Calculated properties

Within r2SCAN, yttrium(II) oxide (Fm-3m) is found to have a bulk modulus of 155 GPa.
Li2Mg3W5N10 (R3m) was studied in r2SCAN, where its bulk modulus equals 226 GPa.
Ba4AgTa3O12 (Im-3m) was studied in r2SCAN, where its bulk modulus equals 144 GPa.
MnCdZn14Ge16As24P8 (P1) was studied in r2SCAN, where its bulk modulus equals 72 GPa.
Within r2SCAN, GdLu3O6 (Ia-3) is found to have a bulk modulus of 159 GPa.
Within r2SCAN, Nb4RuPt3 (I4/mmm) is found to have a bulk modulus of 250 GPa.
LiMg2NiO4 (Cmce) was studied in r2SCAN+U, where its bulk modulus equals 153 GPa.
KMn2FeO6 (C2/m) was studied in r2SCAN+U, where its bulk modulus equals 66 GPa.
Within r2SCAN, Pt5In3 (Cmmm) is found to have a bulk modulus of 185 GPa.
ZrGeTe (P4/nmm) was studied in r2SCAN, where its bulk modulus equals 40 GPa.
Within r2SCAN+U, CuVO3 (C2/m) is found to have a bulk modulus of 96 GPa.
Within r2SCAN, MgTi3C2N2 (I4/mmm) is found to have a bulk modulus of 245 GPa.